DFT results

compound, symmetry, case, measured, method, remark, result
Zn4S2SeTe, Pm, "As_S center (site 1 of 2), under -2.4% of biaxial strain in the (001) plane ({10-10} on the underlying hexagonal axes), 1 in 8", -, HSE06, -, calculated maximum gap around the Fermi energy 1.809 eV; calculated energy gap between occupied and unoccupied states 0.000 eV
TlLiCs2Cl6, Fm-3m, "v_Cs^0 center, 30-atom cell", -, HSE06, -, calculated maximum gap around the Fermi energy 3.525 eV; calculated energy gap between occupied and unoccupied states 0.000 eV; highest spin moment of any atom 0.073 Bohr magnetons
Cs3TeO3F3, R3, "S substituting for F, 1 in 9", -, PBEsol, doubtful, calculated maximum gap around the Fermi energy 2.114 eV
2H-CuScO2, P63/mmc, -, CuScO2 (phase not stated): optical gap = 3.3 eV, DD-RSH-CAM, -, calculated maximum gap around the Fermi energy 4.693 eV; calculated energy gap between occupied and unoccupied states 4.693 eV